DFT-r2SCAN predicts that an additional silver atom in the amorphous HfSiO4 matrix (q = +2 e, Fermi level in mid-gap, arithmetic mean over the global-minimum sites of the cells) (remark: not checked against measurements; a learned potential made the glass) has a solution energy with bulk silver as the reference state of 2.97 eV and a solution energy relative to a free Ag atom of 0.10 eV.
PBEsol on r²SCAN geometries gives W on the Mo site (W_Mo) in molybdenum monocarbide in P-6m2, No. 187 (chemical-potential range limited by precipitation of the pure elements or by vacancies forming spontaneously, without other compounds as competing phases) (remark: not checked against measurements) a dissolution energy of W from bulk W (Mo-rich) of -0.04 eV and a dissolution energy of W from bulk W (C-rich) of -0.49 eV.
RPBE on rescaled r²SCAN geometries predicts that F trapped at a vacancy in Re in P63/mmc (F next to 3 Re, including the vacancy's formation, F taken from F2 gas) (remark: not checked against measurements) has a solution energy E_sol excluding zero-point energy of 2.00 eV and a dissolution energy with r2SCAN zero-point correction of 2.03 eV.
DFT-r2SCAN predicts that Mo on the Al site (Mo_Al) in Al3Ru2 in I4/mmm, No. 139 (lowest-energy inequivalent site) (remark: not checked against measurements) has a defect formation energy of dissolved Mo, chemical potentials fixed by bulk Mo and bulk Al of 1.19 eV.